P on Si's site with added H near the interface of HfO2/SiO2 on Si0.75Ge0.25(001) strained to Si, 7.3 Å into the Si0.75Ge0.25 from interface 1, the upper (001) face of Si0.75Ge0.25 against SiO2 by r²SCAN (remark: one site in one model; the passivant doesn't stay bonded at the defect; its depth differs with its charge; this method missed its lab check) → d(Si-H), q = 0 1.586 Å, harmonic Si–H stretching wavenumber in charge state 0 1534 cm⁻¹, anharmonic ν(Si-H), q = 0 1408 cm⁻¹, harmonic Si–deuterium stretch wavenumber, q = 0 1104 cm⁻¹, anharmonic Si-D stretch wavenumber at charge state 0 1038 cm⁻¹
TaN (space group #225), freestanding 3.08-nm-thick (100)-oriented thin film, 14-layer slab at 300 K, current in the [011] direction, from site projections within atomic spheres by r²SCAN (remark: partly reconstructed from the ideal cut) → G_layer/G_total (ballistic, layer 7 from the top, Ta/N) 7.3 %
β-Ga2O3, F-Ge pair (F_O–Ge_Ga), net charge 0, O and Ga sites with O–Ga bond lengths of 1.84–1.94 Å (×3) and 1.84–1.87 Å (×4) respectively by r²SCAN → net atomic charge from Bader analysis for one Ga atom 4.2 Å from the center of the defect 1.99 e, net atomic charge from Bader analysis for one O atom 4.5 Å from the center of the defect -1.31 e, net atomic charge from Bader analysis for one O atom 5.6 Å from the center of the defect -1.31 e
Rh(111) surface step (CH3)2NNH2(a) → CH3N(CH2)NH2(a) + H(a) (1.9 MeCp/nm² preadsorbed), surface cell area 1.57 nm² by harmonic transition-state theory on r2SCAN+rVV10//rev-vdW-DF2 (remark: the same calculation in rev-vdW-DF2 missed its lab check on clean surfaces' barriers; the slab's lower magnetic state isn't used; may be too fast, as any rise to the separated fragments isn't counted) → log10(k1/s⁻¹), forward step, T = 200 °C 6.6, log10(k1/s⁻¹), forward step, T = 300 °C 7.7, log10(k1/s⁻¹), forward step, T = 400 °C 8.4
alpha-Al2O3 (space group R-3c), Zn on Al's site next to interstitial H, in its lowest form at each charge by HSE06 (remark: the supercell may bias an open shell's anisotropy; not checked against measurements) → (+1/0) charge transition level above the VBM at -1.5% hydrostatic volume change 0.525 eV, (+1/0) charge transition level above the VBM at +1.5% hydrostatic volume change 0.590 eV, Fermi level above EV at which the stable charge state changes between +1 and 0, with -2% biaxial strain in the (001) plane 0.434 eV, Fermi level above EV at which the stable charge state changes between +1 and 0, with +2% biaxial strain in the (001) plane 0.497 eV, ε(+1/0) − E_VBM for the lowest-energy orientation under [100] uniaxial stress at -1% strain 0.532 eV, ε(+1/0) − E_VBM for the lowest-energy orientation under [100] uniaxial stress at +1% strain 0.545 eV
gaseous MoH2Cl3, name: trichlorodihydridomolybdenum by binary-encounter-Bethe (BEB) theory on G0W0 levels//ωB97X-D3(BJ) (remark: not checked against measurements) → σ_max (total electron-impact ionization) 16.2 Å², electron kinetic energy at the ionisation cross-section peak (E_peak) 69 eV
NiSi2 (space group Fm-3m), Al on Si's site near Si on Ni's site by r2SCAN + defect scattering theory (remark: not checked against measurements; the real crystal may never be dilute in its defects) → specific residual resistivity (dilute limit) 17.4 μΩ cm per at.%
Ta4N5 (space group #87), substitutional Ca impurity at the Ta site (Ca_Ta), chemical potentials bounded by the elemental phases or spontaneous vacancy formation, competing compounds not considered by r²SCAN (remark: not checked against measurements) → solution energy of Ca under Ta-rich conditions, relative to bulk Ca 0.40 eV, solution energy of Ca under N-rich conditions, relative to bulk Ca -1.56 eV
Ni2Al3 (space group #164), substitutional Be impurity at the Ni site (Be_Ni) by RPBE on r2SCAN geometries (remark: not checked against measurements) → heat of solution of beryllium (references: bulk Be and bulk Ni) 1.32 eV
hydroxylated monoclinic HfO2(-111), with 2.3 terminal OH and 2.3 bridging OH per nm², reaction O-H* + O-SiH2(NEt2)* → (O)2SiH2* + HNEt2 (later ligand exchange; following O-H* + SiH2(NEt2)2 → O-SiH2(NEt2)* + HNEt2; the grafted Si is bonded to one O of the surface), 1.31 nm² cell by r2SCAN+rVV10 (remark: other bonds change too) → equilibrium length of the product's newly created Si-O bond 1.67 Å
free-standing ZrO2 slab (parent phase: monoclinic P21/c, orientation: (-111), cation layers: 6), bare, 1 Al_Zr and 1 F_O per surface cell of 44 Å², dopants in the cation layer just below the surface by r2SCAN+rVV10 (remark: not checked against measurements) → shortest Al–F distance 2.32 Å, mean bond-vector change far from the dopant atoms 0.02 Å
α-quartz GeO2 (space group P3121), N on O's site, net spin 2 μB at charge +1 and 1 μB at charge 0 by DD-r2SCAN (remark: the same atoms are lower as another defect; such values missed their lab check) → PL band width W(0 K) for electron capture by the +1 state 0.61 eV, FWHM at 0 K of the luminescence from hole capture by a centre of charge 0 0.54 eV
α-quartz SiO2(0001), F coverage 9.7 nm⁻², following replacement of 2.1 O nm⁻² with 2 F per replaced O, 1.44 nm² surface cell by r2SCAN+rVV10 → N_broken (back bonds, per cell) 0
α-MoO3, substitutional Au impurity at the Mo site (Au_Mo) by r2SCAN+rVV10 (remark: the spin is unsure) → local magnetic moment on the Au atom in charge state +1, within its PAW sphere 0.22 μB, local magnetic moment on the Au atom in charge state 0, within its PAW sphere -0.04 μB, local magnetic moment on the Au atom in charge state -4, within its PAW sphere 0.52 μB
HfSiO4 (space group #141), substitutional Se impurity at the O site (Se_O) by DD-RSH-CAM → (4+/2+) thermodynamic transition level above the valence band edge 2.99 eV, (4+/2+) thermodynamic transition level below the conduction band edge 5.91 eV, (0/2-) thermodynamic transition level above the valence band edge 7.09 eV, (0/2-) thermodynamic transition level below the conduction band edge 1.80 eV
amorphous In-Zn mixed oxide with a molar In-to-Zn ratio of 1:1, In atom (neighbours O at 2.15, 2.19, 2.20, 2.24 and 2.28 Å; H at 1.91 Å; nearest metal Zn at 3.14 Å; 1.91 Å from the defect) at an O vacancy holding two H (charge +2; as one H on metal and a hydroxyl; the missing O was bonded to 3 In; nearest metals In at 1.9 Å, In at 2.3 Å, In at 2.7 Å, Zn at 3.3 Å and Zn at 3.4 Å) by r²SCAN (remark: such values missed their lab check, which had only other elements; a learned potential made the glass; includes a lasting rearrangement of the glass; the sign means little, as η is near 1) → indium-115 quadrupolar coupling C_Q -131 MHz, EFG asymmetry parameter η 0.98
aqueous oxidation of the Si-Si bond of SiF-Si at a corner of a ten-atom cage cut from silicon and capped with H, as on a (111) face (a cluster model of silicon) by H2O2 with F⁻, 3 extra waters included explicitly, relative to the preassociated etchant at 1 M, multistep oxidation path by r2SCAN-D4/SMD//B3LYP-D4 (remark: this method missed its lab check; the change with temperature is unreliable) → lg(k/s⁻¹) per bond from Eyring theory at 80 °C and c(preassociated etchant) = 1 mol/L 2.4
the reaction Ir(C2H4)2(acac)* → Ir(C2H4)2* + acac* on Ir(111) precovered with 15.5 Zn per nm², 1.61 nm² cell, acac: acetylacetonate by r2SCAN+rVV10//rev-vdW-DF2 (remark: the same calculation in rev-vdW-DF2 missed its lab check on clean surfaces' barriers; the barrier may be far too high, as the path may not begin at the reactant's lowest pose; the saddle is mainly another motion than the bond's breaking) → intrinsic activation energy of the surface step, from the adsorbed reactant 0.37 eV, ETS relative to the gas-phase reactant -0.67 eV
Si0.5Ge0.5(100), with OH on each dimer's Si and H on its Ge, on alternate sides of the row, etch step (*Ge)2(*GeH)Si(OH) + HBr(g) → (*Ge)(*GeH)SiBr(OH) + *GeH (HBr breaking the Si-Ge back bond), at the Si that starts bonded to O at 1.66, Ge at 2.39, Ge at 2.39 and Ge at 2.46 Å, whose 2.39 Å bond breaks, 1.22 nm² cell by r2SCAN+rVV10 (remark: one random arrangement of the alloy) → equilibrium length of the product's new Si-Br bond 2.28 Å, equilibrium length of the product's new Ge-H bond 1.55 Å
Hf(N(CH3)2)(NH3)Cp adsorbed on Hf/N-terminated HfN(100) by RPBE//rev-vdW-DF2 (remark: the same calculation in rev-vdW-DF2 missed its lab check) → E_form using solid Hf and CH4, NH3 and H2 gases as references 7.83 eV
P vacancy near the pseudomorphic In0.5Ga0.5P/GaAs(001) interface, 3.5 Å deep in In0.5Ga0.5P from interface 1, site coordinated by 2 Ga and 2 In by HSE06 (remark: one site in one model; one charge is only metastable; includes a wider rearrangement of the stack; this method missed its lab check) → E(-1/-2) − EV, with EV of GaAs 1.37 eV, energy from the -1/-2 defect transition level up to the GaAs CBM -0.12 eV, E(-1/-2) − EV, with EV of In0.5Ga0.5P 1.73 eV, energy from the -1/-2 defect transition level up to the In0.5Ga0.5P CBM 0.03 eV
CrSi2 (space group #180), C40, tension ∥ [10-10], all other σij = 0 by r²SCAN → volume strain εV in tension at ε = 1% 0.7 %, volume strain εV in tension at ε = 2.5% 1.7 %, volume strain εV in tension at ε = 5% 3.3 %, volume strain εV in tension at ε = 7.5% 4.9 %, volume strain εV in tension at ε = 10% 6.4 %, volume strain εV in tension at ε = 12.5% 7.8 %
third intermediate in the aqueous cleavage of the Ge-O bond of Ge(OH)3-OSiH3 (a cluster model of SiGe's oxide) by oxalic acid, 3 further explicit waters, etchant at 1 mol/L, associative path; at this point: adduct by B3LYP-D4/C-PCM → distance between the central Ge and the leaving O 1.815 Å
cubic Y2O3, substitutional Fe impurity at the Y site (Fe_Y), charge +1, spin 2, on the Y site with 6 O at a mean 2.28 Å, about Ci symmetry, nucleus: Y with 6 O at 2.23 to 2.33 Å, 4.01 Å from the atom with the most spin, mean of 2 alike by DD-PBE0 on HSE06 geometries (remark: hardly checked against measurements for such a metal; the isotropic part lacks core polarization) → isotropic HFCC of ⁸⁹Y -0.44 MHz, A_dip(⁸⁹Y) (A∥ = A_iso + 2A_dip) -0.12 MHz